Q: What does r2SCAN+rVV10 give for AlSiTe (R$\bar{3}$m, #166) (sheared by +4.5% between the [1$\bar{1}$00] and [0001] axes) (remark: without LO-TO splitting)?
A: The top zone-centre optical mode is 488 cm-1.

Task: estimate the PET-MAD-S 1.6 (machine-learned potential) result for NbGaO$_4$ (C2/m, #12) (+4.5% (010) biaxial strain) (remark: without LO-TO splitting).
Answer: top zone-centre optical mode 842 cm-1

Task: estimate the r²SCAN result for AlAgSiS$_4$ (I$\bar{4}$, #82) (remark: without LO-TO splitting).
Answer: top zone-centre optical mode 507 cm-1

Task: estimate the GGA-PBEsol result for AuAgLa$_2$ (R$\bar{3}$m, #166) (remark: without LO-TO splitting).
Answer: top zone-centre optical mode 117 cm-1

Task: estimate the r²SCAN result for B$_7$NP$_6$ (R3, #146) (remark: without LO-TO splitting).
Answer: top zone-centre optical mode 861 cm-1

Task: estimate the r²SCAN result for Zn$_3$MgSe$_2$Te$_2$ (P3m1, #156) (external pressure of 8 GPa) (remark: without LO-TO splitting).
Answer: top zone-centre optical mode 364 cm-1

Q: What does r²SCAN give for Rh$_5$Mg (P$\bar{6}$2m, #189) (+2% (0001) biaxial strain) (remark: without LO-TO splitting)?
A: The top zone-centre optical mode is 301 cm-1.

Q: What does GGA-PBEsol give for CuAuBa$_2$ (R3m, #160) (-1.2% uniaxial deformation along [1$\bar{1}$00]) (remark: without LO-TO splitting)?
A: The top zone-centre optical mode is 153 cm-1.

Task: estimate the SevenNet-l3i5 (machine-learned potential) result for In$_4$AgNi (P4/mmm, #123) (remark: without LO-TO splitting).
Answer: top zone-centre optical mode 147 cm-1

Q: What does HSE give for GaIn$_4$P$_4$Sb (Imm2, #44) (remark: without LO-TO splitting)?
A: The top zone-centre optical mode is 339 cm-1.

Task: estimate the GGA-PBEsol result for MgRb$_2$SiS$_4$ (I$\bar{4}$2m, #121) (remark: without LO-TO splitting).
Answer: top zone-centre optical mode 502 cm-1

Task: estimate the GGA-PBEsol result for ZnHg$_2$SSe$_2$ (P3m1, #156) (remark: without LO-TO splitting).
Answer: top zone-centre optical mode 312 cm-1

Q: What does GGA-PBEsol give for Ti2GeSi (Pmma) (remark: without LO-TO splitting)?
A: The top zone-centre optical mode is 408 cm-1.

Q: What does GGA-PBEsol give for AlGa$_2$NSb$_2$ (Imm2, #44) (remark: without LO-TO splitting)?
A: The top zone-centre optical mode is 530 cm-1.

Q: What does r²SCAN give for Pd$_2$Cl$_5$F$_3$ (Cm, #8) (remark: without LO-TO splitting)?
A: The top zone-centre optical mode is 623 cm-1.

Task: estimate the SevenNet-l3i5+D3(BJ) (machine-learned potential) result for LaHBrI (R3m, #160) (external pressure of 2 GPa) (remark: without LO-TO splitting).
Answer: top zone-centre optical mode 1087 cm-1

Task: estimate the GGA-PBEsol result for Sr2RuCdO6 (C2/m) (remark: without LO-TO splitting).
Answer: top zone-centre optical mode 715 cm-1

Q: What does HSE give for Mo$_2$MgO$_4$ (Fd$\bar{3}$m, #227) (external pressure of 3 GPa) (remark: without LO-TO splitting)?
A: The top zone-centre optical mode is 781 cm-1.

Q: What does MACE-MPA-0 (machine-learned potential) give for ZnNi$_4$La$_2$Ge$_3$ (P$\bar{4}$m2, #115) (remark: without LO-TO splitting)?
A: The top zone-centre optical mode is 198 cm-1.

Q: What does Stillinger-Weber (force field) give for Hg$_3$ZnS$_3$Se (R3m, #160) (remark: without LO-TO splitting)?
A: The top zone-centre optical mode is 440 cm-1.

Task: estimate the r2SCAN+D3(BJ) result for VMgI$_4$ (R$\bar{3}$m, #166) (+2.4% uniaxial deformation along [11$\bar{2}$0]) (remark: without LO-TO splitting).
Answer: top zone-centre optical mode 279 cm-1

Q: What does r²SCAN give for GaAsS₄ (No. 82) (P = 1.5 GPa) (remark: without LO-TO splitting)?
A: The top zone-centre optical mode is 415 cm-1.

Q: What does GGA-PBEsol give for Hg$_2$BeSTe$_2$ (P6$_3$mc, #186) (remark: without LO-TO splitting)?
A: The top zone-centre optical mode is 571 cm-1.

Task: estimate the r²SCAN result for SnPdSb$_2$ (Cmmm, #65) (remark: without LO-TO splitting).
Answer: top zone-centre optical mode 176 cm-1